At the r2SCAN+rVV10 level, the (01-2) facet of C<sub>7</sub>H<sub>2</sub>N<sub>2</sub>S<sub>2</sub>F<sub>3</sub> (P-1, #2) shows a surface energy γ of 0.1 J/m². At the DFT (r2SCAN) level, TiLi<sub>2</sub>TeO<sub>6</sub> (Pnn2, #34) shows a modulus of rigidity (G) of 62 GPa and a modulus of elasticity of 156 GPa. At the DFT (r2SCAN) level, K2NiF4-type ZrBa<sub>2</sub>O<sub>4</sub> shows a bulk modulus of 116 GPa. At the hybrid DFT (HSE06) level, Sc<sub>3</sub>YO<sub>6</sub> (Ia-3, #206) shows a calculated electronic band gap of 5.4 eV.